DFT results

With spin-polarised G0W0 from r²SCAN (with r²SCAN+U's spin-orbit coupling added), we obtain for FeS (Cmc2$_{1}$, No. 36) (start: r²SCAN) a r2SCAN+G0W0 band gap with SOC of 0.92 eV, a CBM spin splitting (G0W0+SOC, r²SCAN starting point) of 0.00 eV and an onset of unoccupied d states measured from the conduction band bottom (G0W0+SOC, r2SCAN starting point) of 0.00 eV.
Calculations on perovskite CaMnO$_{3}$ (Pnma, No. 62) (start: r²SCAN) with spin-polarised G0W0 from r²SCAN (with r²SCAN+U's spin-orbit coupling added) yield a r2SCAN+G0W0 band gap with SOC of 2.25 eV, a CBM spin splitting (G0W0+SOC, r²SCAN starting point) of 0.00 eV and an onset of unoccupied d states measured from the conduction band bottom (G0W0+SOC, r2SCAN starting point) of 0.00 eV.